Calculated properties

Crystal & Symmetry & Theory & Remark & Formation enthalpy [eV/atom] \\
\hline
BaNiSn$_3$ & I4mm & SevenNet-l3i5 (machine-learned potential) & - & -0.49 \\
MnPd$_4$Ag & P$\bar{1}$ & HSE06 & doubtful: it includes the strain energy of another functional's geometry & -0.34 \\
PbSi4 & Imm2 & r2SCAN & - & 0.22 \\
Au2InBS4 & I-4 & PBEsol & - & -0.23 \\
PbCd$_2$ZnSe$_4$ & Pm & HSE06 & doubtful: it includes the strain energy of another functional's geometry & -0.66 \\
ordered Sc$_2$P$_{0.5}$As$_{0.5}$Bi & P2/m & r2SCAN & - & -1.22 \\
Ni2SbPO8 & Imm2 & r²SCAN+rVV10 & doubtful: it includes the strain energy of another functional's geometry & -1.49 \\
ordered In$_{0.8}$Ga$_{0.2}$P$_{0.2}$Sb$_{0.8}$ & Imm2 & PBEsol & - & -0.08 \\
CaMnRhP2 & I-4m2 & TM & doubtful: it includes the strain energy of another functional's geometry & -0.88 \\
HfVSe2Te2 & Cm & HSE06+D3(BJ) & - & -0.95 \\
Co$_3$Ag$_2$Cu$_2$ & I4mm & PBEsol & - & 0.24 \\
Au$_2$Bi$_2$ZrO$_4$Se$_2$ & I4/mmm & HSE06+D3(BJ) & doubtful: it includes the strain energy of another functional's geometry & -1.35 \\
rhombohedral ZnIn2S4 & R3m & rev-vdW-DF2 & - & -0.67 \\
BSe & R3m & RPA@r²SCAN & - & -0.27 \\
MgZn$_2$Te$_3$ & Imm2 & PET-MAD-S 1.6 (machine-learned potential) & - & -0.75 \\
ordered SnHg$_{0.5}$Zn$_{0.5}$S$_2$ & Cm & WC & doubtful: it includes the strain energy of another functional's geometry & -0.42 \\